Relaxed structures from a DFT study of the aqueous cleavage of the Sc-N bond of ScCl2(H2O)-NHSc(OH)2(H2O) (a cluster model of ScN) by H3PO4; 3 further explicit waters

They can include metastable forms and fragments. Learned potentials proposed many of the starting structures.

The reactants' complex (2 Cl, 16 H, 1 N, 11 O, 1 P and 2 Sc atoms, singlet), relaxed in B3LYP-D4 in a continuum of water:
33
pbc="F F F"
O 2.516 -2.601 -0.284
Sc 0.947 -1.508 -0.581
O -1.016 -0.705 -1.305
O 1.602 -0.211 -2.248
N -0.313 -1.986 1.168
Sc -0.986 -0.33 2.365
O -2.218 0.263 0.857
Cl 1.171 -0.581 3.658
Cl -2.57 -1.134 3.959
O -1.887 2.458 -0.449
P -0.41 2.645 -0.971
O -0.503 4.188 -1.398
O -0.122 1.787 -2.18
O 0.57 2.473 0.176
O 1.76 0.156 0.57
O 0.242 -3.12 -1.912
O -0.482 1.794 2.488
H 2.789 -3.485 -0.56
H -0.89 0.121 -1.821
H 2.542 0.028 -2.275
H 0.261 4.498 -1.913
H 0.199 -2.654 1.75
H -2.042 1.602 0.099
H -3.159 0.032 0.889
H -0.102 2.154 1.63
H 1.082 0.645 -2.276
H 0.156 2.033 3.18
H 1.349 1.058 0.409
H 1.848 0.047 1.539
H -0.474 -2.977 -2.55
H 0.842 -3.777 -2.299
H -1.573 -0.416 -0.525
H -1.13 -2.495 0.812

The products' complex (2 Cl, 16 H, 1 N, 11 O, 1 P and 2 Sc atoms, singlet), relaxed in B3LYP-D4 in a continuum of water:
33
pbc="F F F"
O -0.513 0.022 4.163
Sc 0.074 0.041 2.333
O -0.968 -1.217 1.18
O -0.972 1.861 1.78
N 1.679 -1.559 2.684
Sc -0.311 -0.703 -2.601
O -1.492 -2.602 -2.721
Cl 1.551 -1.585 -3.927
Cl -1.745 0.069 -4.425
O 1.453 2.724 -0.492
P 0.317 2.39 -1.435
O 0.298 3.466 -2.639
O -1.052 2.393 -0.757
O 0.552 1.068 -2.193
O 1.732 1.078 1.448
O 0.525 -1.816 -0.894
O -1.838 -0.131 -1.113
H -0.184 0.415 4.982
H 0.024 -1.682 -0.032
H -1.841 2.031 2.173
H -1.03 2.115 0.8
H 1.266 -2.387 3.124
H -1.11 -3.422 -2.368
H -1.963 -2.847 -3.533
H -1.474 -1.954 1.551
H 0.168 4.381 -2.338
H -1.717 0.846 -0.959
H 1.622 1.756 0.688
H 2.596 0.659 1.322
H 1.47 -1.733 -0.695
H 2.44 -1.255 3.299
H -1.67 -0.542 -0.221
H 2.115 -1.88 1.815

An intermediate (2 Cl, 16 H, 1 N, 11 O, 1 P and 2 Sc atoms, singlet), relaxed in B3LYP-D4 in a continuum of water:
33
pbc="F F F"
O 2.198 -1.725 0.695
Sc 1.018 -1.159 -0.806
O -0.045 -0.165 -2.449
O 2.615 -1.467 -2.338
N -0.751 -1.061 0.416
Sc -0.87 0.457 2.04
O -2.953 0.979 1.716
Cl -1.792 -1.304 3.556
Cl -0.495 2.187 3.809
O -2.804 2.551 -0.293
P -1.316 2.626 -0.576
O -0.84 4.172 -0.452
O -0.881 2.223 -1.965
O -0.523 1.851 0.519
O 1.725 0.883 -0.494
O 0.362 -3.124 -1.52
O 1.179 -0.136 2.473
H 2.295 -2.639 0.997
H -0.394 0.775 -2.27
H 2.408 -1.452 -3.286
H -1.12 4.592 0.378
H -0.931 -1.965 0.862
H -3.64 0.296 1.676
H -3.052 1.589 0.908
H 1.823 0.493 2.831
H 3.298 -2.147 -2.219
H 1.666 -0.775 1.854
H 0.975 1.404 -0.086
H 2.481 0.976 0.108
H 0.96 -3.723 -1.995
H -0.263 -3.681 -1.028
H -0.763 -0.65 -2.884
H -1.569 -0.882 -0.175

An intermediate (2 Cl, 16 H, 1 N, 11 O, 1 P and 2 Sc atoms, singlet), relaxed in B3LYP-D4 in a continuum of water:
33
pbc="F F F"
O -2.161 0.501 -1.96
Sc -0.997 -1.037 -1.43
O 0.572 -2.42 -0.711
O 0.697 0.222 -1.929
N -1.3 -0.616 0.657
Sc -0.464 1.223 1.584
O -1.555 2.138 -0.052
Cl 0.241 3.59 2.148
Cl -2.154 1.145 3.365
O 3.419 0.56 1.962
P 2.022 -0.022 1.488
O 2.28 -1.417 0.99
O 1.385 0.932 0.435
O 0.987 0.098 2.637
O -0.708 -1.973 -3.44
O 3.257 3.012 2.906
O -2.561 -2.577 -1.365
H -1.843 1.575 -0.852
H 2.322 3.255 2.721
H 1.082 0.546 -1.049
H 0.496 1.016 -2.45
H -0.999 -1.393 1.254
H -3.12 0.395 -2.037
H -2.634 -3.288 -2.022
H 1.086 -2.872 -1.397
H -1.394 3.043 -0.357
H 1.245 -2.055 -0.049
H 3.374 1.492 2.344
H 0.048 -1.688 -3.978
H -2.855 -2.951 -0.519
H 3.334 3.033 3.873
H -0.795 -2.929 -3.581
H -2.31 -0.537 0.816

An intermediate (2 Cl, 16 H, 1 N, 11 O, 1 P and 2 Sc atoms, singlet), relaxed in B3LYP-D4 in a continuum of water:
33
pbc="F F F"
O -0.38 0.241 -4.285
Sc -0.452 -0.816 -2.293
O -0.662 -2.444 -3.323
O -0.974 0.75 3.46
N -0.701 -1.607 -0.273
Sc -0.8 -0.456 1.582
O -2.596 -0.29 -2.153
Cl -1.585 -2.363 2.919
Cl -2.96 0.571 0.824
O 2.684 0.27 -0.003
P 1.782 0.493 1.179
O 2.601 1.406 2.19
O 1.284 -0.781 1.901
O 0.424 1.183 0.84
O -0.186 1.301 -1.69
O 1.247 1.967 4.434
O 1.697 -0.917 -2.084
H -0.133 -0.253 -5.083
H 1.619 1.575 5.241
H -1.479 0.383 4.201
H -0.18 1.192 3.853
H -1.555 -2.174 -0.303
H -3.235 -0.984 -2.381
H 2.122 1.627 3.035
H 1.145 2.913 4.629
H -2.846 0.022 -1.249
H -0.63 -2.636 -4.269
H 2.109 -0.467 -1.273
H 0.075 1.365 -0.723
H 2.126 -1.781 -2.178
H -0.057 1.147 -4.412
H 0.443 1.849 -2.183
H 0.056 -2.284 -0.128

The reactants' complex (2 Cl, 16 H, 1 N, 11 O, 1 P and 2 Sc atoms, singlet), relaxed in B3LYP-D4 in a continuum of water:
33
pbc="F F F"
O 2.287 -2.556 -2.269
Sc 0.983 -1.481 -1.324
O -0.509 -0.316 -2.054
O -1.697 0.247 0.276
N 0.948 -1.607 0.848
Sc -0.737 -0.751 1.925
O -2.449 0.257 2.973
Cl 0.01 -1.34 4.174
Cl -2.076 -2.795 1.441
O -1.407 2.882 -0.146
P -0.097 2.931 -0.876
O 0.166 4.464 -1.257
O -0.177 2.226 -2.293
O 1.088 2.367 -0.107
O 2.23 0.283 -1.179
O -0.47 -3.161 -1.253
O 0.409 1.088 2.082
H 2.455 -2.73 -3.205
H -0.303 1.206 -2.24
H -1.372 -0.03 -0.628
H 1.029 4.635 -1.672
H 1.793 -1.153 1.209
H -3.266 0.46 2.49
H -2.713 0.025 3.877
H 1.139 1.151 2.717
H -1.681 1.244 0.243
H 0.688 1.596 1.259
H 1.845 1.114 -0.757
H 3.15 0.206 -0.882
H -1.08 -3.146 -0.48
H -0.101 -4.058 -1.283
H -1.114 -0.661 -2.727
H 1.03 -2.593 1.118

An intermediate (2 Cl, 16 H, 1 N, 11 O, 1 P and 2 Sc atoms, singlet), relaxed in B3LYP-D4 in a continuum of water:
33
pbc="F F F"
O 0.334 2.261 2.517
Sc -0.101 0.991 0.74
O -1.691 -0.025 1.481
O -1.322 2.716 0.189
N -0.419 -0.012 -1.137
Sc 0.039 -2.165 -1.358
O -1.361 -2.277 0.258
Cl 0.313 -4.618 -1.095
Cl -1.387 -2.32 -3.343
O 4.077 -2.219 -1.706
P 2.881 -1.347 -1.519
O 3.125 0.143 -1.516
O 1.911 -1.812 -0.39
O 1.761 -1.682 -2.716
O 1.677 1.832 -0.21
O -3.677 1.495 0.394
O 1.31 -0.374 1.675
H 0.747 1.898 3.317
H -4.295 1.834 1.059
H -1.132 3.187 -0.638
H -2.288 2.458 0.171
H 0.085 0.461 -1.894
H -0.257 2.974 2.806
H 0.967 -0.942 2.382
H -1.796 -0.132 2.438
H -1.467 -3.06 0.817
H -1.559 -1.445 0.815
H -3.112 0.831 0.87
H 2.277 2.354 0.345
H 1.652 -0.987 0.953
H 1.864 -1.28 -3.594
H 2.258 1.176 -0.729
H -1.41 0.086 -1.382

An intermediate (2 Cl, 16 H, 1 N, 11 O, 1 P and 2 Sc atoms, singlet), relaxed in B3LYP-D4 in a continuum of water:
33
pbc="F F F"
O -2.283 -2.548 -2.212
Sc -1.065 -1.096 -1.808
O 0.718 -2.241 -1.431
O 0.387 0.581 -1.965
N -1.4 -0.932 0.348
Sc -0.645 0.653 1.633
O 0.169 2.144 3.036
Cl -2.054 2.34 0.532
Cl -1.992 -0.092 3.536
O 3.304 0.462 1.852
P 2.157 -0.135 1.094
O 2.513 -1.201 0.092
O 1.064 -0.773 2.176
O 1.143 0.907 0.53
O -0.697 -0.964 -4.028
O 2.726 2.762 3.071
O -2.533 0.544 -2.005
H 1.132 2.434 3.054
H 3.027 1.937 2.598
H 0.084 1.413 -2.358
H 0.748 0.803 -1.061
H -1.067 -1.811 0.759
H -2.526 -2.996 -3.032
H -2.48 1.202 -1.273
H 1.432 -1.843 -0.823
H -0.158 2.183 3.947
H 0.62 -3.172 -1.18
H -3.469 0.296 -2.074
H 0.11 -0.555 -4.379
H 1.397 -1.128 3.016
H 2.95 3.496 2.479
H -0.895 -1.719 -4.604
H -2.416 -0.953 0.481

A reactant or product on its own (2 Cl, 4 H, 5 O, 1 P and 1 Sc atoms, singlet), relaxed in B3LYP-D4 in a continuum of water:
13
pbc="F F F"
O 1.43 -0.98 -0.347
P 0.853 0.248 -0.962
O 0.68 -0.016 -2.516
O 1.759 1.542 -0.809
O -0.492 0.69 -0.368
Sc -1.64 0.091 1.128
O -0.377 -1.531 1.494
Cl -3.785 -0.557 0.416
Cl -1.77 1.698 2.838
H 0.345 0.735 -3.038
H 2.681 1.439 -1.105
H 0.433 -1.501 0.898
H -0.118 -1.86 2.371
